| Crystal | Symmetry | Method | Shear modulus (Hill average) [GPa] | Young's modulus (Hill average) [GPa] | Elastic constant C11 [GPa] | Elastic constant C12 [GPa] | Elastic constant C13 [GPa] | Elastic constant C33 [GPa] |
|---|---|---|---|---|---|---|---|---|
| MgRh$_{5}$ | P$\bar{6}$2m, hexagonal | MACE-MPA-0 (machine-learned potential) | 83.83 | 219.6 | 324.6 | 138.6 | 115.2 | 344.7 |